DFT results

- orthorhombic NbNiAs$_{2}$ (Pnma), r2SCAN structure, axes b < a < c: r2SCAN + spin-orbit coupling product ρλ of resistivity and mean free path (constant mean free path, along a) 24.0 ×10⁻¹⁶ Ω m², product ρλ of resistivity and mean free path (constant mean free path, along b) 21.9 ×10⁻¹⁶ Ω m², product ρλ of resistivity and mean free path (constant mean free path, along c) 32.9 ×10⁻¹⁶ Ω m², product ρλ of resistivity and mean free path (constant mean free path, from the conductivity's mean over directions) 25.5 ×10⁻¹⁶ Ω m²
- niccolite (nickel arsenide), r2SCAN structure: HSE (remark: the lattice has imaginary phonons at 295 K in one or more functionals) product ρλ of resistivity and mean free path (constant mean free path, along a) 9.39 ×10⁻¹⁶ Ω m², product ρλ of resistivity and mean free path (constant mean free path, along c) 8.60 ×10⁻¹⁶ Ω m², product ρλ of resistivity and mean free path (constant mean free path, from the conductivity's mean over directions) 9.11 ×10⁻¹⁶ Ω m²